DFT results

Compound; Space group; System; Functional; Remark; Result
Ir3CaSi7; R-3c; r2SCAN structure; LAK; -; "product of bulk resistivity and electron mean free path for current along a, with constant mean free path 26.8 ×10⁻¹⁶ Ω m²; ρ₀λ product along c (constant mean free path approximation) 49.3 ×10⁻¹⁶ Ω m²; ρ_0λ from the directionally averaged conductivity in the constant-mean-free-path approximation 31.6 ×10⁻¹⁶ Ω m²"
the reaction dmpd* + O* → CH3C(CH)CHC(CH2)CH3* + OH* on Ru(10-15); -; dmpd: 2,4-dimethylpentadienyl; r2SCAN+rVV10//rev-vdW-DF2; the same calculation in rev-vdW-DF2 missed its lab check; barrier height from the separately adsorbed reactants 2.01 eV
otherwise bare InP(001)-(2×4) with surface heterodimers; -; "reaction H2(g) + CH3* → H* + CH4(g) (exchange with a surface group; the molecule's H atom bonds to the surface group's C atom, and the rest of the molecule stays on the surface) at a surface In atom, a neighbouring P bears H, 2.77 nm² cell"; r2SCAN+rVV10; -; "ZPE contribution to the surface reaction barrier E_a, referenced to the adsorbed reactant 0.00 eV; zero-point correction to E_TS, with the separated reactants as the zero of energy 0.06 eV; ΔZPE_ads before reaction 0.06 eV; zero-point energy correction to the reaction energy from the separated reactants to the separated products 0.14 eV"
Pb2ZrTiO6; R3m; vanadium (V, which isn't a vacancy) on Zr's site; r²SCAN; -; "closest vanadium–oxygen distance, charge state +1 1.73 Å; off-center displacement of V (charge state +1) 0.07 Å; closest vanadium–oxygen distance, charge state 0 1.71 Å; off-center displacement of V (charge state 0) 0.13 Å; closest vanadium–oxygen distance, charge state -1 1.91 Å; off-center displacement of V (charge state -1) 0.08 Å"
GaAs; -; substitutional antimony impurity at the gallium site, with the pure elements as reservoirs; rev-vdW-DF2 with HSE06 band edges; not checked against measurements; "ΔH_f (E_F = E_VBM + E_g/2) 2.38 eV; thermodynamically stable charge state at E_F = E_VBM + E_g/2 1 e"
GaN; -; hydrogen–nitrogen defect pair (H_i–N_i), charge +1, spin 1/2, about C1 symmetry, nucleus: Ga with 4 N at 1.89 to 1.97 Å, 2.74 Å from the atom with the most spin; HSE; the isotropic part lacks core polarization; "isotropic hf interaction constant a of ⁶⁹Ga 77.0 MHz; ⁶⁹Ga anisotropic hyperfine parameter b (A∥ = a + 2b) 15.9 MHz"
monoclinic ZrO2; -; interstitial nitrogen atom, charge 0, spin 1/2, about C1 symmetry, nucleus: O with 3 Zr at 2.05 to 2.13 Å, 3.68 Å from the atom with the most spin; PBEsol on HSE06 geometries; this charge is never the stable one; "¹⁷O isotropic hyperfine coupling constant -2.42 MHz; ¹⁷O axial hyperfine parameter b with A∥ = a + 2b -2.12 MHz; ¹⁷O quadrupolar coupling constant C_Q -0.74 MHz; site spin magnetisation (Voronoi-cell integration) 0.013 electrons"
adsorbate-free Cu (111) facet; -; "surface Cu atom (bonded to 9 Cu, and to Al and Br of the adsorbate; 0.1 Å below the adsorbate-free surface's top heavy atom) beside intact adsorbed AlBr3, coverage 1.14 per nm²"; r2SCAN on r2SCAN+rVV10 geometries; -; "Q_Bader of Cu (ground state) -0.16 e; net Bader charge of the core-ionized copper atom, core-hole charge included 0.39 e"
lone Hf adatom on a suspended 1H-MoS2 sheet, one layer thick, where the three S columns around one ring are vacant; -; -; HSE06+rVV10 on r2SCAN+rVV10 geometries; "not checked against measurements; assumes that the spin changes freely; leaving the opening costs more"; permeation barrier across the sheet, referenced to the landing site 2.43 eV
gaseous Mo(NtBu)2(OH); -; name: bis(tert-butylimido)(hydroxo)molybdenum; B2GP-PLYP-D3(BJ)//ωB97X-D3(BJ); not checked against measurements; "ionization energy without geometry relaxation 7.19 eV; adiabatic ionisation energy 6.63 eV; EA (vertical) 1.09 eV; EA_adiab 1.31 eV"
rearranged form of fluorinated rutile TiO2(110), with terminal F and bridging F, after replacing 0.9 O per nm² by 2 F each; -; reaction O(surface) + 2 HF(g) → 2 F(surface) + H2O(g), 1.15 nm² cell; r2SCAN+rVV10; "not checked against measurements; sensitive to the slab's thickness"; average reaction energy from zero to this coverage -1.21 eV
Mo3Se4; R-3; -; r²SCAN; -; "a_hex 9.722 Å; c_hex 11.342 Å"